Simulation summary

r2SCAN predicts that bismuth vanadate (#20) has a mass density of 6.34 g/cc, an E_hull (compound itself excluded from the hull) of 80 meV/atom and a cohesive energy (E_coh) of 5.09 eV per atom. Experimentally, BiVO4 (pucherite, Pbcn) has a density of 6.57 g/cm³.
r2SCAN+U+rVV10 gives WO2Cl2 (Pmc21) a mass density of 4.62 g/cc and an E_hull (compound itself excluded from the hull) of -16 meV/atom. In the lab, WO2Cl2 (phase not stated) shows a density of 4.67 g/cm³.
r2SCAN+U predicts that Rb2BiCu3F11 (Cm) has a mass density of 4.63 g/cc.
r2SCAN+U predicts that Sr3MgO4 (#47) has a mass density of 4.66 g/cc.
r2SCAN predicts that YAuF6 (#15) has a mass density of 5.31 g/cc, an E_hull (compound itself excluded from the hull) of 41 meV/atom and a cohesive energy (E_coh) of 4.39 eV per atom.
r2SCAN gives ThN (P63/mmc) a mass density of 11.71 g/cc, an E_hull (compound itself excluded from the hull) of 75 meV/atom, a cohesive energy (E_coh) of 7.02 eV per atom and a density of states at the Fermi level of 0.09 per eV per atom. As measured, ThN (Fm-3m) has a density of 11.9 g/cm³ and a cohesive energy of 1426 kJ/mol (heats of formation).
r2SCAN+U predicts that CoSbO4 (#13) has a mass density of 5.56 g/cc and an E_hull (compound itself excluded from the hull) of 144 meV/atom.
r2SCAN gives CaAl4As4S (#186) a mass density of 3.45 g/cc, an E_hull (compound itself excluded from the hull) of 50 meV/atom and a cohesive energy (E_coh) of 4.03 eV per atom.
r2SCAN gives CoPd3Se4 (#84) a mass density of 7.39 g/cc, an E_hull (compound itself excluded from the hull) of 82 meV/atom and a cohesive energy (E_coh) of 3.68 eV per atom.
r2SCAN+rVV10 predicts that BiInWSe5 (P-3) has a mass density of 7.35 g/cc, an E_hull (compound itself excluded from the hull) of 44 meV/atom and a cohesive energy (E_coh) of 3.92 eV per atom.
r2SCAN+U gives PbCu2O3 (#15) a mass density of 7.76 g/cc and an E_hull (compound itself excluded from the hull) of 35 meV/atom.
r2SCAN gives AuMoN (P-31m) a mass density of 13.15 g/cc, an E_hull (compound itself excluded from the hull) of 33 meV/atom, a cohesive energy (E_coh) of 4.94 eV per atom and a density of states at the Fermi level of 0.28 per eV per atom.